- AlIn₂P₂As (I4̄m2, No. 119): r²SCAN hole mass (harmonic mean over directions) 0.208 m_e
- GaB2N2P (I-4m2), +2.4% biaxial strain in the (001) plane: r²SCAN hole mass (harmonic mean over directions) 0.360 m_e, energy relative to the unstrained cell 13.31 meV/atom, mean in-plane stress, positive in tension 9.087 GPa
- Li₈Se₃O (Pm3̄m, No. 221): PBE+D3(BJ) hole mass (harmonic mean over directions) 0.848 m_e
- Al₂GaP₂As (P3m1, No. 156), (0001) in-plane biaxial strain of +1%: PBEsol+D3(BJ) hole mass (harmonic mean over directions) 0.266 m_e, energy relative to the unstrained cell 2.361 meV/atom, mean in-plane stress, positive in tension 1.797 GPa
- InGa2P3 (I-4m2), on the lattice of InGa2As3: GGA-PBEsol hole mass (harmonic mean over directions) 0.086 m_e
- zinc-blende gallium phosphide: GGA-PBEsol hole mass (harmonic mean over directions) 0.206 m_e, shear modulus (Hill average) 53.03 GPa, Young's modulus (Hill average) 131.7 GPa, elastic constant C11 134.5 GPa, elastic constant C12 60.27 GPa [measured: hole mass 0.6 m_e (cubic), shear modulus 56.5 GPa, Young's modulus 142.9 GPa (zincblende, isotropic polycrystal average), C11 141.2 GPa (zincblende, single crystal, 300 K, n-type, 1-8e16 cm-3), C12 62 GPa (zincblende, 300 K)]
- ZnSiN2 (P3m1), at 1.5 GPa: LDA hole mass (harmonic mean over directions) 0.702 m_e
- ScAgSe2 (P-3m1), +1.5% biaxial strain in the (0001) plane: AM05 hole mass (harmonic mean over directions) 0.243 m_e, energy relative to the unstrained cell 3.345 meV/atom, mean in-plane stress, positive in tension 1.668 GPa